Calculated properties

O vacancy near the amorphous SiO2/β-Ga2O3(-201) interface, distance into β-Ga2O3 from interface 1: 1.0 Å / TASK (remark: one site in one model; shallow levels aren't counted) / preferred charge state for Fermi level at VBM (β-Ga2O3): 2 e